DFT results

## PuGe$_{3}$ (Pm$\bar{3}$m)
PBEsol+D3(BJ) results
remark: not the ground state
magnetic moment: 1.2 μB per atom